{"formula": "reactant complex of the gas-phase ligand exchange Ni(EtCp)2 + AlH3 → NiH(EtCp) + AlH2(EtCp)", "case": "triplet", "xc": "ωB97M-V//ωB97X-D3(BJ)", "remark": "not checked against measurements", "H(298 K) − ΣH(free reactants, 298 K) [kJ/mol]": -57.5}
{"formula": "product-side complex on the gas-phase ligand-exchange pathway from InF3 + Al(CH3)3 to In(CH3)F2 + Al(CH3)2F", "case": "singlet", "xc": "PBE0-D3(BJ)//ωB97X-D3(BJ)", "remark": "not checked against measurements", "H(298 K) − ΣH(free reactants, 298 K) [kJ/mol]": -354.6}
{"formula": "reactant complex of the gas-phase abstraction Cu(dmap)2 + H → Cu(CH3N(CH2)CH2CH(CH3)O)(dmap) + H2", "case": "singlet; dmap: 1-dimethylamino-2-propoxide", "xc": "PBE0-D3(BJ)//ωB97X-D3(BJ)", "remark": "not checked against measurements", "H(298 K) − ΣH(free reactants, 298 K) [kJ/mol]": -68.2}
{"formula": "reactant complex of the gas-phase reaction Ru(chd)(CO)2 + C6H5OH → RuH(OC6H5)(chd)(CO)2", "case": "singlet; second reactant: a molecular model of a phenolic hydroxyl; surface modeled: an oxidised carbon mask, or a resist; chd: 1,3-cyclohexadiene", "xc": "PBE0-D3(BJ)//ωB97X-D3(BJ)", "remark": "not checked against measurements", "H(298 K) − ΣH(free reactants, 298 K) [kJ/mol]": -71.7}